{"formula": "GaN", "sg": "P63mc", "case": "Sc on Ga's site at the perfect basal screw dislocation, Burgers vector 1/3⟨11-20⟩, line along ⟨11-20⟩, core structure: shuffle set, in the middle of a six-membered ring, one defect per 12.7 Å of line", "xc": "HSE06 on r2SCAN geometries", "remark": "the same calculation in r2SCAN missed its lab check in Si", "segregation energy to the dislocation with EF at VBM + 0.16 eV, sign chosen so that positive means attraction [eV]": 0.99, "segregation energy to the dislocation with EF at VBM + 2.98 eV, sign chosen so that positive means attraction [eV]": 0.99}
{"formula": "SiC", "sg": "F-43m", "case": "Ta on Si's site at the C core of the 90° Shockley partial, Burgers vector 1/6⟨112⟩, line along ⟨110⟩, glide plane (111), core structure: glide set, with the double-period reconstruction, one defect per 12.3 Å of line", "xc": "r2SCAN", "remark": "this method missed its lab check in Si", "segregation energy to the dislocation for charge state +1, sign chosen so that positive means attraction [eV]": 0.94}
{"formula": "AlSb", "sg": "F-43m", "case": "S on Sb's site at the Al core of the 30° Shockley partial, Burgers vector 1/6⟨112⟩, line along ⟨110⟩, glide plane (111), core structure: glide set, with its core atoms paired along the line, one defect per 17.5 Å of line", "xc": "HSE06 on r2SCAN geometries", "remark": "the same calculation in r2SCAN missed its lab check in Si; includes the potential of a charged line, which depends on the cell", "segregation energy to the dislocation for charge state +1, sign chosen so that positive means attraction [eV]": 0.61}
{"formula": "ZnTe", "sg": "F-43m, #216", "case": "sodium interstitial at the Te-core 30-degree Shockley partial, Burgers vector 1/6⟨112⟩, line direction ⟨110⟩, glide plane (111), lowest-energy core found, one defect per 17.3 Å of line", "xc": "r2SCAN", "remark": "this method missed its lab check in Si; includes the potential of a charged line, which depends on the cell", "segregation energy to the dislocation with EF at VBM + 0.44 eV, sign chosen so that positive means attraction [eV]": 0.98, "segregation energy to the dislocation with EF at VBM + 1.64 eV, sign chosen so that positive means attraction [eV]": 0.92}
{"formula": "GaAs", "sg": "F-43m, #216", "case": "Ge substituting for Ga at the Ga-core 60° perfect dislocation, Burgers vector 1/2⟨110⟩, line along ⟨110⟩, glide plane (111), core structure: glide set, with a 5/7 ring and a single period, one defect per 16.0 Å of line", "xc": "r2SCAN", "remark": "this method missed its lab check in Si; includes the potential of a charged line, which depends on the cell", "defect–dislocation interaction energy at EF = Eg/2 above the VBM, attraction counted as positive, charge -1 at the core and +1 in bulk [eV]": 0.70, "segregation energy to the dislocation for charge state +1, sign chosen so that positive means attraction [eV]": 0.28}
{"formula": "Si", "sg": "Fd-3m, #227", "case": "W_Si at the extrinsic Frank partial, Burgers vector 1/3⟨111⟩, line along ⟨110⟩, fault plane (111), core structure: 5/7 ring, with every atom fourfold, one defect per 15.4 Å of line", "xc": "r2SCAN", "remark": "this method missed its lab check", "segregation energy to the dislocation with EF at VBM + 0.16 eV, sign chosen so that positive means attraction [eV]": 1.52, "segregation energy to the dislocation with EF at VBM + 0.42 eV, sign chosen so that positive means attraction [eV]": 1.52}
{"formula": "InP", "sg": "F-43m, #216", "case": "substitutional Se on the P site at the In-core 90° Shockley partial, Burgers vector 1/6⟨112⟩, line along ⟨110⟩, glide plane (111), core structure: glide set, with the double-period reconstruction, one defect per 16.7 Å of line", "xc": "dielectric-dependent r2SCAN hybrid on r2SCAN geometries", "remark": "the same calculation in r2SCAN missed its lab check in Si; includes the potential of a charged line, which depends on the cell", "segregation energy to the dislocation for charge state +1, sign chosen so that positive means attraction [eV]": 0.53}
{"formula": "AlN", "sg": "P6_3mc, #186", "case": "C_i at the threading screw dislocation (b = c), b = [0001], u = [0001], lowest-energy core of those found, linear defect density 1/(10.0 Å)", "xc": "HSE06 on r2SCAN geometries", "remark": "the same calculation in r2SCAN missed its lab check in Si; the core shifts or is rebuilt, so it depends on the defects' spacing", "segregation energy to the dislocation for charge state 0, sign chosen so that positive means attraction [eV]": 6.07, "segregation energy to the dislocation for charge state +2, sign chosen so that positive means attraction [eV]": 6.20, "segregation energy to the dislocation for charge state +1, sign chosen so that positive means attraction [eV]": 6.00, "segregation energy to the dislocation for charge state -2, sign chosen so that positive means attraction [eV]": 6.70}
{"formula": "Ta", "sg": "Im-3m, #229", "case": "C_i at the ⟨100⟩ edge dislocation, ⟨100⟩(011) slip system, dislocation line along ⟨011⟩, one defect every 9.3 Å along the dislocation", "xc": "PBEsol", "remark": "the same calculation in r2SCAN missed its lab check", "dislocation binding energy Eb (Eb > 0 means attraction) [eV]": 1.03}
{"formula": "ZnS", "sg": "F-43m, #216", "case": "lithium on the zinc site at the undissociated screw dislocation, Burgers vector 1/2⟨110⟩, line along ⟨110⟩, core structure: shuffle set, in the middle of a six-membered ring, one defect per 15.2 Å of line", "xc": "r2SCAN", "remark": "this method missed its lab check in Si", "segregation energy to the dislocation for charge state -1, sign chosen so that positive means attraction [eV]": 0.47}
{"formula": "GaSb", "sg": "F-43m, #216", "case": "P substituting for Sb at the Sb core of a 90° Shockley partial, Burgers vector 1/6⟨112⟩, line along ⟨110⟩, glide plane (111), core structure: glide set, with the double-period reconstruction, one defect per 17.3 Å of line", "xc": "dielectric-dependent r2SCAN hybrid on r2SCAN geometries", "remark": "the same calculation in r2SCAN missed its lab check in Si; an electronic state is unsure", "segregation energy to the dislocation for charge state 0, sign chosen so that positive means attraction [eV]": 0.40}